DFT results

Cu3Ni3Cd2 in Pmmm by r²SCAN => density 9.499 g/cm³, mean distance to the nearest neighbour 2.609 Å, lattice constant a 3.626 Å, lattice constant b 3.752 Å, lattice constant c 7.601 Å, mean distance from the Cu site to its 12 nearest neighbours 2.638 Å
hexagonal BaHSeI in P63mc, in the unit cell of BaHSI by r²SCAN => electron effective mass 0.74 m_e
monoclinic ordered ZnGa0.5Al0.5 in C2/m, (001) biaxial strain, ε = +1.2% by HSE => mean in-plane stress, positive in tension 1.877 GPa
TaPd2In in P4/mmm by r²SCAN => density of states within about 0.2 eV of the Fermi level 0.687 states/eV per atom, mean Fermi velocity 3.697 10⁵ m/s